According to HSE06, Ca substituting for Hf adjacent to W substituting for Hf in monoclinic hafnia [#14] (lowest formation energy configuration for each q) (remark: not checked against measurements) has a lowest eigenvalue of the elastic dipole tensor in charge state 0 (positive for lattice expansion) of -0.1 eV, an intermediate principal elastic dipole component, charge 0 (sign convention: positive = expansive) of 3.3 eV and a P$_1$ in the 0 charge state (elastic dipole principal values ordered P$_1$ ≥ P$_2$ ≥ P$_3$, positive for dilatation of the crystal) of 4.4 eV.

At the DD-r²SCAN level, Mn substituting for Ga adjacent to S substituting for N in wurtzite gallium(III) nitride (lowest formation energy configuration for each q) (remark: not checked against measurements) shows a minimum eigenvalue of the elastic dipole tensor P(q = +1), electron chemical potential at the VBM (positive for a defect that expands the host) of 14.4 eV, an intermediate principal value of the elastic dipole tensor (positive = expansive) for charge state +1, Fermi level at the VBM of 15.8 eV and a P$_{max}$(q = +1, E$_F$ = E$_{VBM}$), largest eigenvalue of the elastic dipole tensor (positive = expansion) of 22.7 eV.

According to HSE06, As substituting for Si adjacent to Sc substituting for Si in 4H-silicon carbide (lowest formation energy configuration for each q) (remark: not checked against measurements) has a minimum eigenvalue of the elastic dipole tensor P(q = +1), electron chemical potential at the VBM (positive for a defect that expands the host) of 9.0 eV, an intermediate principal value of the elastic dipole tensor (positive = expansive) for charge state +1, Fermi level at the VBM of 19.1 eV and a P$_{max}$(q = +1, E$_F$ = E$_{VBM}$), largest eigenvalue of the elastic dipole tensor (positive = expansion) of 19.7 eV.